Computed values

HSE06 on r²SCAN geometries predicts that an O atom (neighbours Ga at 2.05 Å (which has 6 O), Zn at 2.05 Å (5 O), Ga at 2.09 Å (4 O), In at 2.15 Å (5 O); 2.85 Å from the defect) at an O vacancy (charge 0; the missing O was bonded to 2 Ga and 1 Zn; nearest metals Ga at 1.6 Å, Zn at 1.6 Å, Ga at 1.7 Å, Zn at 3.1 Å and In at 3.3 Å) in InGaZnO4 in the amorphous phase (remark: such values missed their lab check; a learned potential made the glass) has a nuclear quadrupole coupling constant C_Q of ¹⁷O of 2.79 MHz and an asymmetry parameter of the nuclear quadrupole interaction of 0.36.